Task: estimate the DD-PBE0 on HSE06 geometries result for W on Hf's site next to a vacancy of Hf in monoclinic HfO2 (P21/c) (charge -1, spin 1/2, about C1 symmetry, nucleus: W with 7 O at 1.75 to 2.30 Å, part of the defect, 3.67 Å from the atom with the most spin) (remark: this charge is never the stable one).
Answer: integrated spin magnetization in the atom's Voronoi volume 0.000 electrons

Task: estimate the PBEsol on HSE06 geometries result for Al_Si in 4H-SiC (4H polytype, charge 0, spin 1/2, on the hexagonal site of Si, about C1 symmetry, nucleus: C with 4 Si at 1.89 to 1.90 Å, 6.25 Å from the atom with the most spin) (remark: the cell is far too small for this state; sensitive to the k-mesh).
Answer: integrated spin magnetization in the atom's Voronoi volume 0.034 electrons

Task: estimate the PBEsol on HSE06 geometries result for the Ni_i-Zn_Si complex in Si (charge -1, spin 1/2, about Cs symmetry, nucleus: Si with 1 Ni at 2.30 Å and 4 Si at 2.35 to 2.45 Å, 2.3 Å from the atom with the most spin).
Answer: integrated spin magnetization in the atom's Voronoi volume 0.052 electrons

Q: What does HSE06 give for La on Zr's site next to W on Hf's site in HfZrO4 (Pc) (polar orthorhombic phase, Hf and Zr in alternate (001) planes, charge -2, spin 3/2, about C1 symmetry, nucleus: La with 8 O at 2.21 to 2.83 Å, part of the defect, 3.65 Å from the atom with the most spin)?
A: The integrated spin magnetization in the atom's Voronoi volume is 0.011 electrons, the d-orbital spin population in the atom's PAW sphere is 0.006 electrons and the f component of the site's PAW-sphere spin magnetisation is 0.003 electrons.